DFT results

Calculations on a single Rh adatom on α-cristobalite SiO2(101) with 4.9 single silanols per nm² (adsorbed without reacting with the surface) with GGA-PBEsol (remark: the same calculation in r2SCAN+rVV10 missed its lab check; may include a change of the surface itself) yield an adatom adsorption energy vs. free atom, sign chosen so that positive means bound of 1.84 eV.

Calculations on the dissociation of adsorbed CH2C(O)CH2O into adsorbed CH2C(O)CHO and H on Cu(111) with RPBE//rev-vdW-DF2 (remark: not checked against measurements) yield a ΔrE for separately adsorbed species of 0.06 eV.